Relaxed structures from a DFT study of Zn on Hf's site near the interface of amorphous HfO2 on amorphous InGa3Zn2O8

They can include metastable forms and reference structures, such as a clean host or a free molecule. Learned potentials proposed many of the starting structures, and made any amorphous part.

A periodic cell (Ga60Hf79In20O320Zn41, charge +1, net moment 1 μB), relaxed in HSE06:
520
Lattice="11 11 0 -11 11 0 0 0 25.96" pbc="T T T"
O -4.761 8.349 0.012
Ga 0.877 15.8 0.122
Ga 0.865 4.824 0.166
O 0.646 1.306 0.381
O 0.6 12.279 0.42
Ga -9.228 9.273 0.53
Ga 1.819 9.339 0.568
O 0.603 18.866 0.649
O 4.517 5.726 0.724
O -6.764 10.957 0.663
O 4.355 10.963 0.663
O 4.469 16.716 0.722
O 0.537 8.038 0.816
O -0.716 5.813 0.923
O -7.572 8.423 0.899
O 3.473 8.447 0.901
O -0.808 16.778 0.867
Zn -6.269 12.851 1.016
Zn 4.748 12.883 0.998
In -1.251 2.433 1.104
In -1.277 13.377 1.112
O -3.31 9.87 1.341
O 7.671 9.964 1.266
O 1.779 16.439 1.643
O -3.79 16.832 1.621
O 1.833 5.475 1.653
O -3.83 5.838 1.706
Zn -3.733 11.763 1.746
Zn 7.267 11.851 1.679
Zn -3.944 7.928 1.794
Zn 7.09 7.933 1.777
In -1.225 9.764 1.839
In 9.728 9.815 1.834
O -10.054 10.271 1.897
O 1.038 10.323 1.967
Zn -5.29 15.551 2.037
Ga -6.541 9.729 2.081
Ga 4.513 9.767 2.11
Ga -9.621 12.246 2.129
O -4.805 13.581 2.147
O 6.205 13.614 2.132
Zn 5.676 15.575 2.066
Ga 1.383 12.248 2.162
O -7.876 12.991 2.196
O 3.134 12.988 2.187
Ga 0.452 17.718 2.187
Ga 0.513 6.741 2.252
O -1.946 18.796 2.316
O 0.572 2.993 2.386
In 3.469 6.743 2.441
O -1.961 7.729 2.356
O 0.559 13.97 2.409
In 3.412 17.735 2.433
O -2.115 3.717 2.538
Ga -2.11 5.604 2.539
O -1.678 11.801 2.491
O 9.314 11.851 2.468
Ga -2.129 16.529 2.501
O -2.133 14.655 2.556
Zn 2.626 3.818 2.693
Zn 2.592 14.808 2.693
O 5.234 8.06 2.847
O -5.822 8.043 2.858
O -5.264 11.005 2.995
O 5.771 11.047 2.995
O 1.728 7.816 3.134
O 1.641 18.805 3.089
O 4.238 4.902 3.356
O -7.728 10.132 3.431
O 4.191 15.897 3.36
O -0.402 5.761 3.536
O 3.343 10.143 3.481
O -0.447 16.738 3.488
Zn -3.492 13.819 3.633
Zn 7.531 13.873 3.61
Ga -9.558 9.604 3.705
Ga 1.512 9.618 3.737
Zn -6.995 11.957 3.712
Zn 4.037 11.99 3.721
Ga 0.169 4.045 3.878
Ga 0.14 15.031 3.884
O -0.719 9.609 3.989
O -9.86 11.712 4.041
O -0.741 20.634 3.989
O 1.159 11.721 4.094
O -2.858 17.034 4.239
O -2.814 6.032 4.304
O 1.906 4.259 4.548
In -1.969 7.941 4.5
Ga -4.279 10.619 4.482
Ga 6.741 10.643 4.477
In -0.93 11.759 4.512
In 10.061 11.784 4.498
In -1.966 18.927 4.469
O 1.867 15.26 4.56
Ga -5.594 7.85 4.703
Ga 5.435 7.87 4.707
O -3.933 8.853 4.674
O 7.088 8.876 4.671
O 3.482 6.896 4.882
O -2.999 11.94 4.944
O 8.006 11.968 4.94
O 3.434 17.895 4.868
O -0.746 2.947 5.031
O -0.763 13.936 5.05
Ga 3.465 5.05 5.146
O -4.416 14.553 5.103
O 6.59 14.564 5.09
Ga 3.427 16.05 5.151
O -7.334 12.912 5.288
O 3.665 12.962 5.279
Ga -3.793 16.182 5.537
Ga -3.797 5.188 5.554
O 1.602 9.271 5.586
O 1.577 20.272 5.56
O -5.126 6.424 5.72
O 5.905 6.44 5.718
O -5.141 11.217 5.989
O 5.851 11.238 5.971
In -9.126 12.211 6.005
In 1.883 12.258 6.023
Ga 2.762 8.011 6.135
Ga 2.74 19.021 6.125
Zn -5.958 13.885 6.175
Zn 5.047 13.914 6.166
O -6.448 8.682 6.327
O 4.567 8.696 6.337
O -1.286 18.874 6.427
O -0.209 0.315 6.541
O -1.286 7.898 6.457
O -0.217 11.315 6.561
Zn 0.006 9.313 6.685
Zn -0.015 20.306 6.67
Ga -0.556 3.396 6.796
O 4.067 4.526 6.825
Ga -3.565 12.095 6.769
Ga 7.42 12.118 6.757
Ga -0.567 14.39 6.813
O 4.044 15.535 6.83
Ga -6.278 10.362 7.116
Ga 4.717 10.386 7.108
O 1.039 2.616 7.304
O -0.46 5.136 7.302
O -3.058 5.196 7.268
O 1.028 13.622 7.343
O -0.47 16.135 7.299
O -3.06 16.183 7.256
Zn -5.346 7.238 7.413
Zn 5.655 7.236 7.412
O -7.998 10.972 7.371
O 3.006 11.017 7.384
O -1.926 2.333 7.558
Ga -1.873 6.607 7.62
O -4.69 13.315 7.58
O -1.929 13.319 7.581
O 6.301 13.339 7.572
Ga -1.892 17.609 7.614
O 2.038 7.426 7.715
O 2.034 18.434 7.713
O -2.71 10.761 7.803
O 8.286 10.771 7.762
O -3.61 7.648 8.249
O 7.395 7.659 8.226
Ga -1.097 11.638 8.209
Ga 9.894 11.65 8.175
Zn 0.923 5.893 8.29
Zn 0.911 16.903 8.277
O -5.245 10.376 8.617
O 5.757 10.428 8.604
O 0.392 20.809 8.649
In -3.313 3.623 8.669
O 0.395 9.831 8.667
In -3.316 14.613 8.68
Ga 4.217 4.689 8.763
Ga 7.423 9.435 8.828
Ga 4.214 15.693 8.764
O -6.464 6.668 8.892
O 4.54 6.669 8.885
Ga -3.557 9.418 8.867
Ga -8.816 10.337 8.897
Ga 2.185 10.369 8.906
Zn 1.78 2.671 9.002
Zn 1.77 13.682 9.044
O -0.798 6.909 9.208
Zn -5.523 12.549 9.19
Zn 5.448 12.58 9.193
O -7.23 13.903 9.152
O 3.761 13.916 9.175
O -0.815 17.904 9.206
Ga 2.843 7.408 9.451
Ga 2.836 18.4 9.451
O 2.368 5.494 9.616
O -7.562 9.182 9.596
O 3.444 9.196 9.559
O -4.981 15.657 9.555
O 6.02 15.664 9.559
O 2.35 16.49 9.611
O -9.046 11.792 9.95
Ga -0.273 8.704 10.013
O 1.947 11.8 9.993
O -1.104 12.007 10.038
O 9.894 12.011 10.001
Ga -0.296 19.701 10
O -2.038 9.329 10.138
O 8.932 9.351 10.094
O -3.827 13.082 10.12
O 7.166 13.096 10.089
In -4.668 6.669 10.191
In 6.32 6.661 10.191
O -2.119 4.189 10.434
O -2.142 15.184 10.448
O -4.555 8.864 10.502
O 6.397 8.861 10.459
O 1.331 7.872 10.618
O 1.311 18.845 10.605
O 1.139 3.171 10.743
Ga -1.436 5.896 10.684
Ga -6.136 9.902 10.659
Ga 4.84 9.923 10.651
Ga -1.455 16.888 10.684
O -6.181 11.722 10.765
O 4.799 11.742 10.778
O 1.124 14.176 10.791
Ga -2.681 11.982 11.041
Ga 8.313 11.991 10.996
Zn 0.473 0.481 11.095
Zn 0.468 11.483 11.148
O -2.848 6.877 11.185
In -7.69 13.027 11.187
In 3.29 13.035 11.239
O -2.856 17.895 11.164
Ga 1.852 4.817 11.413
Ga 1.83 15.849 11.408
Zn 7.261 14.526 11.548
Ga 7.924 8.874 11.629
Zn -3.753 14.518 11.574
O 3.549 4.045 11.71
O -0.007 5.362 11.693
Ga -3.024 8.838 11.693
O 3.512 15.054 11.733
O -0.049 16.344 11.728
O 0.075 20.629 11.845
O -5.905 6.7 11.87
O 5.079 6.693 11.861
O 0.103 9.651 11.903
In -0.703 3.203 12.036
In -0.715 14.198 12.094
O 7.681 10.748 12.18
O -3.248 10.724 12.25
O -6.461 9.398 12.38
O 4.451 9.401 12.355
Ga 1.138 8.087 12.513
O 8.387 13.149 12.49
O -2.621 13.153 12.53
Ga 4.739 16.082 12.526
Ga 1.123 19.075 12.493
Ga 4.732 5.088 12.552
O 0.017 1.352 12.773
O -0.01 12.33 12.845
O 2.094 17.358 12.825
O 2.125 6.384 12.853
O -8.159 11.991 12.913
O 2.816 12.032 12.991
O -4.745 15.178 13.002
O 6.249 15.156 12.967
Zn -5.282 8.092 13.179
Zn 5.647 8.108 13.152
O 1.297 3.769 13.316
O 7.54 8.329 13.301
O -0.399 7.435 13.419
O -3.382 8.281 13.38
Zn 10.428 10.51 13.44
O 1.232 14.735 13.388
O -0.408 18.429 13.44
Zn -0.587 10.489 13.509
Zn -7.514 10.277 13.61
Zn 3.459 10.281 13.637
O -1.278 4.258 13.818
Hf 0.277 5.561 13.883
O -1.329 15.266 13.884
Hf 0.261 16.544 13.92
O 2.117 19.672 14.037
Hf 1.587 1.974 14.09
O 2.085 8.682 14.099
Hf -3.54 11.842 14.13
Hf 7.439 11.854 14.07
Hf 1.531 12.959 14.18
O 4.327 5.286 14.404
O 4.338 16.286 14.377
Zn -2.082 18.626 14.4
Zn -2.062 7.488 14.535
Hf 3.183 6.965 14.719
O 8.976 10.753 14.695
O -5.225 13.072 14.732
O 5.735 13.068 14.693
Hf 3.212 17.978 14.671
O -2.006 10.752 14.793
O -6.053 7.984 14.965
O 4.918 8 14.953
O -10.363 10.943 14.992
Hf 5.787 15.062 15.034
Hf -5.221 15.064 15.065
O 0.608 11.005 15.15
O -4.814 10.659 15.297
O 6.145 10.666 15.254
O 8.469 13.197 15.327
O 1.679 5.709 15.391
O -2.513 13.189 15.415
O 1.735 16.706 15.361
O -7.625 10.614 15.521
O -7.947 13.451 15.49
O -3.641 5.112 15.617
O -0.892 5.989 15.643
O 3.356 10.597 15.553
O 2.993 13.433 15.566
O 0.398 2.321 15.715
O -3.628 16.102 15.678
O -0.795 16.917 15.722
Hf -1.826 4.135 15.824
O 0.318 13.433 15.848
Hf -1.846 15.158 15.88
O 7.971 8.012 16.011
Hf -9.393 9.568 16.114
Hf 9.981 11.945 16.076
Hf -6.347 12.033 16.136
Hf 4.64 12.032 16.109
O -3.017 7.93 16.163
Hf 1.605 9.51 16.166
Hf -1.043 11.936 16.189
Hf -4.808 8.88 16.431
Hf 6.169 8.911 16.401
O 2.717 7.719 16.609
O 2.718 18.72 16.568
O 0.066 19.184 16.577
O 0.02 8.174 16.721
O 5.435 14.916 17.009
O -5.546 14.951 17.039
Hf 0.859 17.38 17.05
Hf 1.87 3.045 17.132
O -0.023 4.147 17.096
Hf 0.699 6.243 17.109
O 0.002 15.105 17.242
Hf 1.905 14.005 17.253
O 10.245 10.43 17.355
O -5.502 7.203 17.55
O 5.491 7.205 17.516
O -0.907 10.443 17.564
O -4.98 12.225 17.645
O 5.954 12.19 17.624
Hf -1.822 19.579 17.573
O -2.547 4.253 17.728
Hf -4.126 5.63 17.8
Hf -1.846 8.512 17.762
O 7.558 9.789 17.824
Hf -4.136 16.697 17.834
O -1.459 1.779 17.896
O -6.031 9.732 17.933
O -3.498 9.687 17.932
O -8.79 10.106 17.886
O 2.194 10.093 17.914
O -7.424 12.92 17.877
O 3.527 12.878 17.939
O -2.531 15.33 17.878
O 2.202 4.871 18.015
O 4.996 9.686 17.97
O -1.46 12.89 17.988
O 2.271 15.844 18.018
Hf -7.297 8.111 18.426
Hf 3.695 8.077 18.446
O 1.134 1.803 18.49
O -2.723 17.994 18.51
O 1.07 12.738 18.596
O -2.736 6.836 18.676
O -0.193 16.707 18.726
Hf 5.317 13.831 18.801
Hf -5.641 13.863 18.819
Hf -0.927 3.579 18.906
O -0.229 5.758 18.936
O 1.647 18.517 18.895
O 1.657 7.51 18.995
Hf -0.973 14.655 19.023
Hf -4.582 10.923 19.229
Hf 6.425 10.905 19.231
Hf 10.074 11.256 19.232
Hf -0.922 11.437 19.322
Hf -8.29 11.539 19.282
Hf 2.697 11.479 19.352
O 6.064 15.778 19.4
O -4.95 15.85 19.42
O -0.801 19.819 19.378
O -0.862 8.418 19.561
O 3.833 6.459 19.688
O 3.819 17.5 19.695
O 6.933 13.084 19.804
Hf 1.764 5.599 19.931
O -4.022 13.169 19.876
Hf 1.767 16.644 19.909
O -6.325 11.93 19.993
O 4.659 11.895 20.015
O -7.747 9.405 20.089
O 3.269 9.416 20.104
Zn -1.468 17.845 20.095
O -2.637 10.815 20.157
O 0.781 10.775 20.212
O 8.342 10.774 20.16
O -10.162 10.861 20.181
O 0.738 3.851 20.314
O -2.112 4.47 20.284
O 0.727 14.893 20.308
O -1.083 1.974 20.409
Hf -1.533 6.461 20.45
O -6.779 14.413 20.424
O 4.232 14.409 20.434
Hf 0.958 8.75 20.529
O -2.081 15.743 20.534
Hf 0.998 19.806 20.482
O -1.183 13.137 20.573
O 6.184 9.626 20.913
O -4.86 9.709 20.917
Hf 4.737 5.265 21.142
O -8.582 12.606 21.118
O 0.439 17.829 21.143
O 2.385 12.599 21.15
Hf 4.739 16.307 21.156
O 0.412 6.771 21.288
O -2.944 7.641 21.327
Hf 7.607 14.237 21.296
Hf 0.578 2.196 21.494
Hf -3.319 14.127 21.499
O -2.682 18.518 21.467
Hf 0.6 13.297 21.571
O 2.664 5.556 21.745
O 2.646 16.528 21.716
Hf 8.195 9.508 21.782
Hf -2.919 9.576 21.811
Hf -6.628 9.011 21.87
Hf 4.383 9.046 21.853
O -0.741 9.433 21.931
O -1.681 15.658 21.895
O -0.628 20.492 21.884
O -4.37 4.883 21.963
O -5.718 7.145 22.021
O 5.287 7.137 21.99
Hf -6.771 12.969 22.001
Hf 4.242 12.989 22
O -4.333 15.836 21.999
O 2.301 8.411 22.143
O 2.298 19.413 22.141
O -1.876 5.684 22.5
O -6.747 10.932 22.534
O 4.26 10.933 22.521
O 6.237 13.13 22.522
O -4.752 13.103 22.566
Hf -3.892 17.677 22.837
O -2.292 2.753 22.922
O -6.747 14.923 22.895
O 4.24 14.944 22.887
Hf -3.779 6.646 22.958
Hf 1.619 17.721 23.005
O 0.473 3.398 23.099
Hf 1.653 6.745 23.073
O 0.458 0.883 23.222
O 0.444 11.869 23.229
O -2.329 13.544 23.193
O 0.547 14.38 23.195
O -3.88 8.683 23.46
O 7.179 8.653 23.457
O 8.727 10.627 23.477
O -2.346 10.659 23.507
Hf -0.366 10.111 23.735
Hf -0.279 21.089 23.73
Hf -1.302 4.305 23.82
Hf -1.349 15.22 23.929
O 0.278 19.11 23.89
O 0.361 8.194 23.979
O -6.758 8.885 24.011
O 4.309 8.892 24.015
O -7.836 12.663 24.026
O 3.211 12.67 24.027
O -2.344 17.2 24.281
O 3.138 6.342 24.397
Hf 7.102 13.216 24.419
O 0.31 16.695 24.444
O 3.081 17.311 24.367
O 0.316 5.758 24.481
O -5.22 5.925 24.471
O 5.814 5.93 24.461
Hf -3.923 13.108 24.53
Hf -7.097 10.81 24.564
Hf 3.976 10.83 24.567
Hf 1.269 2.146 24.655
O -4.943 11.236 24.737
O 6.115 11.288 24.672
Hf 1.31 13.058 24.699
Hf 4.135 4.454 24.77
O -2.565 6.691 24.75
Hf 4.124 15.448 24.765
O -9.126 10.218 24.93
O -2.963 3.964 24.99
O 1.979 10.327 25.007
Hf 7.511 9.91 25.107
Hf -3.514 9.863 25.162
O -2.934 14.809 25.2
Hf -6.399 7.41 25.343
Hf -0.839 18.266 25.305
O 2.323 3.802 25.439
Hf -0.796 7.325 25.386
Hf 4.651 7.428 25.371
O -5.616 13.985 25.445
O 5.42 13.991 25.407
O -0.322 3.464 25.517
O -1.395 9.378 25.527
O -0.326 14.409 25.522
O 2.332 14.744 25.474
O -1.411 20.285 25.497
Zn -3.75 16.439 25.717
Zn -3.764 5.502 25.797
O 6.385 8.276 25.912
O 8.234 12.318 25.876
O -2.803 12.174 25.952
